Simulation summary

formula	case	functional	mean internuclear distance r of the bonds taking part in the stretch [Å]
α-cristobalite SiO2(101) slab bearing 4.9 single silanols (≡Si-OH) per square nanometer of surface	band of the O-H stretch of weakly hydrogen-bonded OH bonded to Si (one mode per cell) at the reacting site before the step O-HfCl3* + H2S → O-HfCl2(SH)* + HCl (earlier: HfCl4 binds at O-H and loses Cl as HCl), 1.6 nm² cell	DFT (PBEsol)	0.985